{"compound": "HfO2 (2 nm)/SiO2 (1.6 nm) stack with isolated Zr impurities in the top HfO2 layer and a dipole shift of +0.3 V", "method": "r2SCAN (Freysoldt)", "binding energy (BE) [eV]": 0.000, "log₁₀(ΔVth/mV)": -0.645, "log₁₀ of the leakage current density through the gate stack in A/cm²": -4.62, "log₁₀ RTN (µV)": 1.86}